Task: estimate the r2SCAN result for the (010) face of HfNbO4 (space group #59) (7.2 Å thick film).
Answer: γ_surf 0.97 J m⁻²

Q: What does PBE give for the (110) face of diamond-cubic germanium (6.1 Å film with H-terminated surfaces)?
A: The calculated E_g is 1.07 eV.

Q: What does PBE give for Ca4SeS3O12 (space group Pm)?
A: The m_e* is 1.62 m_0.

Task: estimate the PBEsol result for Mn3Co3SO5 (space group #157) (remark: not the ground state; doubtful: the cell and its end members may not have kept one structure).
Answer: energy relative to the composition-weighted average of MnCoS2 and MnCoO2 in their P-3m1 forms 75.51 meV/atom

Task: estimate the PBE+D3(BJ) result for GaSBr (space group #59).
Answer: lattice constant a 3.550 Å, unit-cell parameter b 5.041 Å and cell length c 7.710 Å

Task: estimate the PBE result for the (11-20) face of ordered Cd0.5Zn0.5S (space group #160) (5.9 Å thick film).
Answer: E_vac − E_CBM 3.81 eV

Task: estimate the MACE-MPA-0 (machine-learned potential) result for ordered Cd0.5Zn0.5Te (space group #160).
Answer: atomic volume 33.2 Å³ per atom

Q: What does PBEsol give for CoCuSn2 (space group #164)?
A: The Debye temperature from elastic constants is 302.2 K.